crystal	space group	method	remark	enthalpy of mixing ΔH_mix with respect to pure R-3m antimony and R-3m arsenic [meV/atom]
antimony arsenide	#160	PBEsol	doubtful: it includes the strain energy of another functional's geometry	-10.64